First-principles data

1. a-InGaZnO₄ (low density, 4.75 g/cc), O atom (bonded to 1 Ga and 2 Zn; 2.95 Å from the defect) at an O vacancy holding two H (charge 0; as two H on metals; the missing O was bonded to 1 In and 3 Zn; nearest metals Zn at 1.9 Å, In at 2.0 Å, Zn at 2.1 Å, Zn at 2.9 Å and Zn at 3.1 Å): LAK on r2SCAN geometries (remark: such values missed their lab check; a learned potential made the glass) C_Q (e²qQ/h) of ¹⁷O 3.86 MHz
2. isolated slab with 3 metal-atom layers built from bulk Fm-3m HfO₂ in the (111) orientation, bare, held to its symmetry: r2SCAN+rVV10 (remark: not checked against measurements; keeps its phase only while its symmetry is held) cation layer 1 effective coordination number (layers numbered from the surface, mean of top and bottom) 7.0, cation layer 2 effective coordination number (layers numbered from the surface, mean of top and bottom) 8.0
3. 4H-SiC, O_C, 4H polytype, hexagonal (h) C site, charge +1, 1 unpaired electron, no free-carrier scattering, 1e20 defects/cm³, averaged over directions: r2SCAN + T-matrix and Boltzmann transport (remark: this method missed its lab check on dopants that give free carriers; leaves out scattering by the defect's spin or reorientation) lattice thermal conductivity κ_L at 300 K in the mass-only approximation for defect scattering 425 W/m·K
4. amorphous Si₃N₄ with surface densities of 4.3 NH₂ and 4.3 NH per nm², reaction [C6H5O]* + MoO2Cl2 → Cl* + [C6H5O]MoO2Cl at a full inhibitor layer of phenol (bound by phenol → C6H5O* + H*; 1.7 per nm²), less one molecule per cell,, 1.16 nm² cell, gas at 10 Pa: transition-state theory on optB88-vdW//r2SCAN+rVV10 (remark: not checked against measurements; its edge-sharing tetrahedra may be unusually reactive; one patch of a glass that a learned potential made; the slab has a lower form; with estimated vibrations) log10(k/s⁻¹) from the adsorbed state at 400 °C -2.0
5. the reaction Ir(EtCp)(chd)(g) + 13/2 N2H4(g) → Ir(s) + 13 HCN(g) + 15 H2(g), chd: 1,3-cyclohexadiene: optB88-vdW//rev-vdW-DF2 (remark: this method missed its lab check, putting depositions too far uphill) ΔE_rxn (electronic) 13.83 eV, Gibbs reaction energy at 200 °C, all gases at 1 bar each -4.20 eV, Gibbs reaction energy at 300 °C, all gases at 1 bar each -7.09 eV, Gibbs reaction energy at 400 °C, all gases at 1 bar each -10.03 eV
6. the gas-phase dissociative ionization e⁻ + RuOBr4 → RuBr4 + O⁺ + 2 e⁻: ωB97M-V//ωB97X-D3(BJ) (remark: not checked against measurements) E_th (thermochemical, 0 K) 16.80 eV
7. gaseous SbH2(SiMe3), name: dihydrido(trimethylsilyl)antimony: ωB97X-D3(BJ) Hirshfeld charge q(Sb) 0.05 e, partial charge (Hirshfeld) per terminal H on the central Sb -0.06 e, Hirshfeld charge on the trimethylsilyl ligand 0.06 e
8. gaseous SiF3(NHMe)⁺, doublet, cation of: trifluoro(methylamino)silane: ωB97X-D3(BJ) Hirshfeld charge q(Si) 0.77 e, Hirshfeld (stockholder) charge of each F atom -0.12 e, Hirshfeld charge on the methylamido ligand 0.61 e, Hirshfeld spin population ρ_spin(Si) 0.04, Hirshfeld N_α − N_β for each F atom 0.00, Hirshfeld spin population on the methylamido ligand 0.93
9. Si(111), with one H on each top Si atom, etch step (*Si)SiCl3 → *SiCl + SiCl2(g) (SiCl2 leaving; once the site has reacted with 2 HCl), 1.15 nm² cell: r2SCAN+rVV10 (remark: not checked against measurements) energy of reaction to the adsorbed products, desorption energy not included 1.48 eV
10. GaAs (P6₃mc), IDB* inversion domain boundary on (112̄0): r2SCAN expansion normal to the fault plane 0.091 angstrom
11. Ni-terminated δ-Ni₂Si(100) (axes b < a < c) with adsorbed cyclo[CH(SiH₃)CHCHCHCH]: optB88-vdW//rev-vdW-DF2 (remark: the same calculation in rev-vdW-DF2 missed its lab check) E_ads (negative if bound) -2.86 eV, formation energy relative to SiH₄(g), CH₄(g) and H₂(g) 3.11 eV
12. isolated neutral Cl–Cu atom pair, lowest electronic state found, head-on collision, by centre-of-mass energy: scalar-relativistic Hartree-Fock (remark: not checked against measurements) distance of closest approach at 1000 eV 0.4912 angstrom, distance of closest approach at 3000 eV 0.3276 angstrom
13. Ga-doped wurtzite Al₀.₇₅Sc₀.₂₅N with Ga on 8.33% of cation sites, (0001) film at +3% biaxial strain, one quasi-random Al32Sc12Ga4N48 cell, uniform polarization reversal through the layered hexagonal structure: r2SCAN spontaneous polarization P_s (half the switched charge along c) 100.0 μC cm⁻²
14. aqueous cleavage of the Si-O bond of Si(CH2Cl)(OH)2-OSiH3 (a cluster model of a low-k film or a silane's monolayer) by HF, 3 further explicit waters, etchant at 1 mol/L, associative path: PBE0-D3(BJ)/SMD//B3LYP-D4 (remark: this method missed its lab check; in ωB97M-V/SMD it lies below a neighboring minimum, so is no barrier from that side) ΔG‡(TS2, H transfer) measured from the separated reactants at 25 °C 45.1 kJ/mol, relative Gibbs energy of TS3 (Si-O scission, 25 °C, separated reactants = 0) 46.7 kJ/mol
15. gas-phase reaction SiCl3CH3 → CH3 + SiCl3: CCSD(T)//PBE0-D3(BJ) (remark: not checked against measurements) 298 K enthalpy of reaction 392.8 kJ/mol
16. gaseous GaC12H27O3 in the saturated vapor over solid Ga2(OtBu)6, molecular crystal, space group P-1, 1 formula unit per primitive cell, hypothetical packing copied from the In analogue, an ordered model of a disordered crystal: rev-vdW-DF2 (remark: this method missed its lab check on differences between like compounds; melting and decomposition are ignored; this method overstates metal-organics' vapor pressures, on average over tenfold; this functional's sublimation energies depend on the pseudopotentials) mol. frac. at temp. where VP is 1 Torr 0.0035
17. a-SiO₂ with a surface OH coverage of 4.1 per nm², reaction O-H* + Ru(tmm)(CO)3 → O-Ru(CO)3(tmm·H)* (Ru(tmm)(CO)3 = tricarbonyl(trimethylenemethane)ruthenium) at a full inhibitor layer of 2,2,6,6-tetramethyl-3,5-heptanedione (enol) (bound by Hthd + OH* → C11H19O2* + H2O; 1.4 per nm²), 1.45 nm² cell, gas at 10 Pa: transition-state theory on rev-vdW-DF2//r2SCAN+rVV10 (remark: not checked against measurements; an unconfirmed saddle; one patch of a glass that a learned potential made; the product can fall back, so it assumes a further step that takes 1 s; the reference layer relaxed to a lower form; the slab has a lower form; with estimated vibrations) log10 of the net rate per site in s⁻¹ at 150 °C, ignoring competing reactions -24.6, log10 of the net rate per site in s⁻¹ at 250 °C, ignoring competing reactions -22.6, log10 of the net rate per site in s⁻¹ at 350 °C, ignoring competing reactions -21.3
18. TiN(111) with θ(O) = 1 at the next N sites and θ(H) = 1/3 on top of the O, reaction O-H* + MoOCl4 → O-MoOCl3* + HCl, 0.93 nm² cell: optB88-vdW//r2SCAN+rVV10 (remark: r2SCAN+rVV10 missed its lab check on barriers; a lower path may exist) ΔE‡ relative to the separated reactants -1.16 eV
19. zinc-blende Si₀.₅Ge₀.₅ (F4̄3m), (Sb_Si–V_Ge) defect complex, an ordered alloy, net spin 1 μB at charge 0 and 0 μB at charge -1: HISS (remark: the same atoms are lower as another defect; may be a broken-symmetry spin state; it has rearranged away from the named sites; a lower electronic state was found; the carrier changes its orbital on the way; a real capture probably passes through an excited state; one vibration describes it poorly; from an extrapolated curve; such barriers missed their lab check, and real ones can be far lower) classical activation energy for electron capture at charge 0, from the CC diagram 0.16 eV
20. isolated neutral Br–Cs atom pair, lowest electronic state found, classical scattering by the repulsive part of the potential, Cs striking Br at rest, by laboratory energy: scalar-relativistic r2SCAN (remark: not checked against measurements) nuclear stopping cross section per target atom at a projectile energy of 266 eV 715 eV Å², nuclear stopping cross section per target atom at a projectile energy of 799 eV 1290 eV Å², nuclear stopping cross section per target atom at a projectile energy of 2663 eV 2290 eV Å², nuclear stopping cross section per target atom at a projectile energy of 7990 eV 3590 eV Å²
21. solution-phase equilibrium C₄H₂O₄²⁻ + [Zn(H₂O)₆]²⁺ ⇌ [Zn(C₄H₂O₄)(H₂O)₅]⁰ + H₂O (solvent: water), ligand, in any protonation state: maleate: DLPNO-CCSD(T)/CBS//B3LYP-D4 plus ωB97M-V/SMD solvation with no outer waters (remark: the same calculation in ωB97M-V/SMD missed its lab check; the method's mean absolute error on like measurements is 9.5 log units) log10 of the association constant at 25 °C 10.4
22. an extra Ga atom in organosilicate glass (SiCOH) with one methyl group to each Si, charge +2, Fermi level at mid-gap, mean over cells' lowest sites: DD-PBE0 on r2SCAN geometries (remark: not checked against measurements; the glass is a bond-switching model) solution energy referenced to the isolated Ga atom 1.67 eV
23. gas-phase dissociative ionization e⁻ + GaMe2Ph → GaMePh⁺ + CH3 + 2 e⁻: ωB97M-V//ωB97X-D3(BJ) (remark: not checked against measurements) E_th (thermochemical, 0 K) 9.10 eV
24. first transition state in the aqueous cleavage of the Si-H bond of Si(SiH3)(NH2)(OH)-H (a cluster model of silicon with nitrogen) by HF2⁻, 3 further explicit waters, etchant at 1 mol/L, associative path; at this point: Si-F forms: B3LYP-D4/C-PCM Si–H distance to the leaving group 1.486 angstrom, abs(ν_imag) 74 cm⁻¹, silicon–fluorine separation along the forming bond 2.452 angstrom, bond angle between the attacking and departing groups 173 °
25. O_N at the 180° (213̄0) domain wall in wurtzite AlN, an IDB* with a kink every 2½ cells, whose step moves those kinks, charge +1, one defect per 82 Å² of wall: HSE06 on r2SCAN+rVV10 geometries (remark: not checked against measurements; uncorrected for its images' field, which can attract the wall) barrier to the wall stepping through the defect in the more favourable direction 0.849 eV, energy barrier for the DW to step through the point defect, hard direction of motion 0.851 eV, overall activation energy for the domain wall to cross the defect, easier direction 1.156 eV, maximum cumulative energy rise as the domain wall passes the defect, harder direction 1.222 eV
26. O vacancy holding two H in amorphous In-Ga oxide (In:Ga = 1:2), mean over sites: DD-PBE0 + transition-state theory with r2SCAN prefactors (remark: a learned potential made the glass; not checked against measurements) log10 rate constant (s⁻¹) at 100 °C for M–H → M′–H transfer over the lowest barrier, q = 0 0.9, log10 rate constant (s⁻¹) at 250 °C for M–H → M′–H transfer over the lowest barrier, q = 0 4.4, log10 rate constant (s⁻¹) at 400 °C for M–H → M′–H transfer over the lowest barrier, q = 0 6.3
27. an isolated pair of neutral Kr and Te atoms, lowest electronic state found, head-on collision, by centre-of-mass energy: scalar-relativistic LDA (remark: not checked against measurements) distance of closest approach at 1 eV 2.319 angstrom, distance of closest approach at 3 eV 2.080 angstrom, distance of closest approach at 10 eV 1.803 angstrom, distance of closest approach at 30 eV 1.531 angstrom, distance of closest approach at 100 eV 1.215 angstrom, distance of closest approach at 300 eV 0.939 angstrom
28. non-crystalline In–Ga–Zn oxide with [In]:[Ga]:[Zn] = 1:1:2, O atom (neighbours Zn at 1.90 Å (which has 4 O), Zn at 1.92 Å (4 O), Zn at 1.97 Å (4 O), Zn at 2.05 Å (4 O)), defect-free, quenched sample 5: HSE06 ΔSCF on r2SCAN geometries (remark: not checked against measurements; a learned potential made the glass) O 1s core-level shift (CLS) from the mean O binding energy in the pristine film -0.06 eV
29. an adlayer of Cp on Al-terminated Al3Ta(110), 1.4 nm² cell: rev-vdW-DF2 (remark: a forced packing, past saturation) Φ at 5.0 adsorbates per nm² 4.16 eV
30. Cl_O defect in a-In-Ga-Zn-O with a cation ratio of In:Ga:Zn = 10:1:1, at an O site originally bonded to In at 2.08 Å, Zn at 2.09 Å, In at 2.11 Å, In at 2.52 Å, Fermi level at the conduction band minimum, against ½Cl2 and ½O2: HISS (remark: a learned potential made the glass; not checked against measurements; one site in one model; may include the glass's own relaxation) charged-state formation energy (q = +1) 1.06 eV
31. bare cubic TaN(100), distorted versus amorphous HfO2 with 6.7 OH per nm², initial uptake of MoO2Cl2 with no inhibitor, precursor at 10 Pa: transition-state theory on optB88-vdW//r2SCAN+rVV10 (no better than guessing on published processes) (remark: r2SCAN+rVV10 missed its lab check on sticking probabilities; first steps on ideal surfaces, not a film's selectivity; one patch of a glass that a learned potential made; this approach missed its lab check on selectivity; uptake on TaN(100) may be too high) log₁₀(r(TaN(100))/r(HfO₂)), T = 250 °C 0.0, log₁₀(r(TaN(100))/r(HfO₂)), T = 400 °C 0.0, log₁₀(r(TaN(100))/r(HfO₂)), T = 550 °C 0.1
32. phosphosilicate glass with one P to eight Si (modelled as Si32P4O74), reaction P-O + NH3 → P-NH2 + H-O of one molecule with one P-O bond, at one 1.58 Å bond picked for a low product, with the attacked P bonded to 4 O, and the leaving O to 1 P and 1 Si at an angle of 147° to the bond, at the transition state: r2SCAN+rVV10 (remark: the glass is a bond-switching model; the highest of 2 saddles; the H passes by way of another atom; a higher saddle may lie on the way) imaginary frequency ω_i of the unstable mode in an otherwise rigid glass 1341 cm⁻¹, P(attacked)–O(leaving) distance 1.61 angstrom, distance of the molecule's nitrogen atom from the attacked phosphorus atom 1.86 angstrom, interatomic distance between the reacting molecule's N and the migrating H 1.30 angstrom, r(leaving O···transferred H) 2.80 angstrom